TiTcAl2 (Fm-3m) by r²SCAN -> ρ 5.62 g cm⁻³, crystal binding energy relative to isolated atoms 4.90 eV/atom, density of states at the Fermi level 0.53 per eV per atom
CuCdBS3 (C222_1, No. 20) by HSEsol -> atomic volume 16.9 Å³ per atom
MgBe2Se3 (magnesium beryllium selenide) (Cmc2_1, No. 36) by r²SCAN -> magnetic moment 0.00 μ_B/atom
Be3B12C2 (R3m, No. 160) by r²SCAN -> atomic volume 6.8 Å³ per atom